First-principles data

Compound & Space group & Theory & Calculated energy band gap [eV] \\
\hline
Ta2VB2 & P4/mbm & r²SCAN & 0.00 \\
Rb$_3$ScPu$_2$S$_6$ & C2/m & HSE06 & 2.48 \\
K$_4$BiPu$_3$S$_8$ & R-3m & HSE06 & 2.57 \\
Rb$_2$NaNp$_3$O$_{12}$ & R-3m & HSE06 & 2.72 \\
BiCuO$_3$ & P2$_1$/c & r²SCAN & 0.67 \\
LiCa$_2$CuN$_2$ & P4$_2$/mnm & HSE06 & 2.12 \\
Rb$_2$(H$_3$PO$_4$)(SeO$_4$) & Pc & HSE06 & 6.42 \\
NaZn$_4$Sb$_3$ & P6$_3$/mmc & HSE06 & 0.00 \\
Ca3Au2Zn & P4/mmm & r²SCAN & 0.00 \\
NiMnVS4 & Imma & HSE06 & 0.00 \\
V$_2$MoRh$_9$ & R3m & r²SCAN & 0.00 \\
MnAu$_6$In & C2/m & r²SCAN & 0.00 \\